AgBi2F8 (C2/m), (110) surface, 7.0 Å film by GAM (remark: doubtful: it includes the strain energy of another functional's geometry) -> surface energy γ 0.17 J/m2
Pt$_6$Ni$_5$Si(010) surface (Cmmm), t$_{film}$ = 5.8 Å by DFT-r2SCAN -> surface energy γ 2.25 J/m2
ordered Ba$_{0.5}$Sr$_{0.5}$F(11-20) surface (R-3m), t$_{film}$ = 6.6 Å by r2SCAN-L (remark: doubtful: it includes the strain energy of another functional's geometry) -> surface energy γ 0.42 J/m2
AgCuAl (I4mm), (100) surface, 7.8 Å film by MACE-MPA-0 (machine-learned potential) -> surface energy γ 1.19 J/m2